compound; space group; case; method; remark; result
an extra Ag atom in organosilicate glass (SiCOH) with two methyl groups to three Si; -; charge +1, Fermi level at mid-gap, mean over cells' lowest sites; DFT-r2SCAN; "not checked against measurements; the glass is a bond-switching model"; "dissolution energy relative to bulk Ag 2.02 eV; insertion energy relative to an isolated Ag atom -0.85 eV"
interstitial Ge atom in organosilicate glass (SiCOH) with 25% CH2 bridges; -; charge +2, Fermi level at mid-gap, mean over cells' lowest sites; PBEsol on r2SCAN geometries; "not checked against measurements; the glass is a bond-switching model"; "dissolution energy relative to bulk Ge 4.76 eV; insertion energy relative to an isolated Ge atom 0.61 eV"
MoP; P-6m2; Pd on Mo's site, rich limits set by the pure elements or spontaneous vacancies, ignoring other compounds; DFT-r2SCAN; not checked against measurements; "dissolution energy of Pd from bulk Pd (Mo-rich) 1.77 eV; dissolution energy of Pd from bulk Pd (P-rich) 0.35 eV"
tetragonal Nb4N3; I4/mmm; Ti_i center; DFT-r2SCAN; not checked against measurements; dissolution energy of Ti, referenced to bulk Ti 5.62 eV
Ir interstitial in a-Si4O5N2; -; charge +1, Fermi level at mid-gap, mean over cells' lowest sites; PBEsol on r2SCAN geometries; "not checked against measurements; a learned potential made the glass; an electronic state is unsure"; "dissolution energy relative to bulk Ir 4.15 eV; insertion energy relative to an isolated Ir atom -4.23 eV"
one excess Ir atom in hydrogenated a-SiCN at 21 at.% H; -; charge +1, Fermi level at mid-gap, mean over cells' lowest sites; DD-PBE0 on r2SCAN geometries; "not checked against measurements; the glass is a bond-switching model; the guest binds to a flaw of the glass in some cells"; insertion energy relative to an isolated Ir atom -6.75 eV
an extra Ga atom in amorphous W36Si14N50; -; relaxed from the largest voids, mean over sites; PBEsol on r2SCAN geometries; "not checked against measurements; a learned potential made the glass; the glass settled further at some sites"; dissolution energy relative to bulk Ga 0.42 eV
NbB2; P6/mmm; Cl trapped at a vacancy of B, Cl next to 1 B, including the vacancy's formation, Cl taken from HCl with release of H2, removed B referred to the pure element; DFT-r2SCAN; "not checked against measurements; the real crystal is probably full of vacancies, unlike this ideal one"; "energy of solution ΔE_sol (ZPE not included) 9.07 eV; E_sol (with ZPE) 9.07 eV"
cubic CoSi2; Fm-3m; F_i center, most stable site, F next to 2 Si, host Co displaced off the lattice sites, F taken from HF with release of H2; DFT-r2SCAN; not checked against measurements; "energy of solution ΔE_sol (ZPE not included) 2.10 eV; E_sol (with ZPE) 2.03 eV"
orthorhombic IrSi; Pnma; Al_Si center, rich limits set by the pure elements or spontaneous vacancies, ignoring other compounds; DFT-r2SCAN; not checked against measurements; "dissolution energy of Al from bulk Al (Ir-rich) -1.27 eV; dissolution energy of Al from bulk Al (Si-rich) 0.20 eV"
Pd2Si; P-62m; interstitial Ge; DFT-r2SCAN; not checked against measurements; dissolution energy of Ge, referenced to bulk Ge 0.37 eV
trigonal Ta2C; P-3m1; Be_i center; RPBE on r2SCAN geometries; not checked against measurements; dissolution energy of Be, referenced to bulk Be 1.71 eV
cubic IrAl; Pm-3m; Br at a vacancy trap on the Al sublattice, Br next to 8 Ir and 6 Al, including the vacancy's formation, Br taken from HBr with release of H2, removed Al referred to the pure element; r2SCAN+rVV10 on rescaled r2SCAN geometries; "not checked against measurements; the real crystal is probably full of vacancies, unlike this ideal one"; "energy of solution ΔE_sol (ZPE not included) 7.47 eV; solution energy E_sol with r²SCAN ZPE 7.48 eV"
tetragonal TiTaN2; I41/amd; Ge_Ti center, an ordered alloy; DFT-r2SCAN; not checked against measurements; Ge impurity formation energy, referenced to bulk Ge and bulk Ti 5.60 eV
an extra Tl atom in amorphous Al2O3; -; charge +3, Fermi level at mid-gap, mean over cells' lowest sites; DFT-r2SCAN; "not checked against measurements; a learned potential made the glass"; "dissolution energy relative to bulk Tl 5.03 eV; insertion energy relative to an isolated Tl atom 2.95 eV"
interstitial Ag atom in organosilicate glass (SiCOH) with 25% CH2 bridges; -; charge -1, Fermi level at mid-gap, mean over cells' lowest sites; HSE06 on r2SCAN geometries; "not checked against measurements; the glass is a bond-switching model"; insertion energy relative to an isolated Ag atom 1.05 eV
MoSi2; I4/mmm; interstitial Ir; RPBE on r2SCAN geometries; "not checked against measurements; may not be converged with the cell's size"; dissolution energy of Ir, referenced to bulk Ir 4.04 eV
Ni interstitial in a-La2Hf2O7; -; charge 0, mean over cells' lowest sites; DFT-r2SCAN; "not checked against measurements; a learned potential made the glass"; "dissolution energy relative to bulk Ni 1.63 eV; insertion energy relative to an isolated Ni atom -2.96 eV"
low-density a-SiO2 with one extra Co atom; -; charge 0, mean over cells' lowest sites; r2SCAN+rVV10 on r2SCAN geometries; "not checked against measurements; the glass is a bond-switching model"; "dissolution energy relative to bulk Co 3.46 eV; insertion energy relative to an isolated Co atom -1.43 eV"
TaN; P-6m2; Au on Ta's site, rich limits set by the pure elements or spontaneous vacancies, ignoring other compounds; RPBE on r2SCAN geometries; not checked against measurements; "dissolution energy of Au from bulk Au (Ta-rich) 5.37 eV; dissolution energy of Au from bulk Au (N-rich) 3.48 eV"
cubic TiC; Fm-3m; Cr_Ti center; RPBE on r2SCAN geometries; not checked against measurements; Cr impurity formation energy, referenced to bulk Cr and bulk Ti 2.10 eV
Ti2AlN; P63/mmc; Pt on Al's site; optB86b-vdW on r2SCAN geometries; not checked against measurements; Pt impurity formation energy, referenced to bulk Pt and bulk Al -0.69 eV
Ag; Fm-3m; C trapped at a vacancy, C next to 6 Ag, including the vacancy's formation, C taken from CH4 with release of H2; PBEsol on rescaled r2SCAN geometries; "not checked against measurements; a site further from the vacancy may bind it more"; "energy of solution ΔE_sol (ZPE not included) 6.03 eV; solution energy E_sol with r²SCAN ZPE 5.45 eV"
densified glassy SiO2 with a single Rh interstitial; -; charge 0, mean over cells' lowest sites; DFT-r2SCAN; "not checked against measurements; the glass is a bond-switching model"; "dissolution energy relative to bulk Rh 3.73 eV; insertion energy relative to an isolated Rh atom -1.68 eV"